[r2SCAN meta-GGA] Ga2O3 (space group C2/m), β-gallia-type structure, axes b < c < a, β = 104°, in biaxial tension in (010), equal strains in the plane, free along its normal: distance between the Ga-O neighbours that the load stretches most (at 0% biaxial strain) = 2.016 Å, distance between the Ga-O neighbours that the load stretches most (at 0.8% biaxial strain) = 2.032 Å, distance between the Ga-O neighbours that the load stretches most (at 2% biaxial strain) = 2.057 Å, distance between the Ga-O neighbours that the load stretches most (at 4% biaxial strain) = 2.108 Å, distance between the Ga-O neighbours that the load stretches most (at 6% biaxial strain) = 2.171 Å